DFT results

r2SCAN+D3(BJ)-ATM run on Sc2Zn3Si [Fmmm, orthorhombic], V_Sc^{0} center (next to 2 Sc, 4 Si and 8 Zn), supercell size: 36 atoms finished: DOS near E_F (about ±0.4 eV) = 0.483 states/eV per atom